Computed values

| Crystal | Symmetry | System | Functional | Superconducting critical temperature Tc from the isotropic Eliashberg equations [K] |
|---|---|---|---|---|
| Ho2Pt | No. 62 | - | isotropic Eliashberg theory in r2SCAN | 0.5 |
| Sc3AsSe2 | C2/c | - | isotropic Eliashberg theory in r2SCAN | 0.1 |
| Hf2ZrN | No. 194 | - | isotropic Eliashberg theory in PBEsol | 15.0 |
| CuAl5 | No. 63 | spin-orbit: if heavy | isotropic Eliashberg theory in r2SCAN | 0.1 |
| Sc6Mg2N | No. 225 | - | isotropic Eliashberg theory in r2SCAN | 0.0 |
| Dy2Hg3 | No. 139 | - | isotropic Eliashberg theory in r2SCAN | 0.2 |
| LaMg4Pd | No. 63 | spin-orbit: if heavy | isotropic Eliashberg theory in r2SCAN | 0.7 |
| Y5ZrN4 | C2/m | - | isotropic Eliashberg theory in r2SCAN | 0.0 |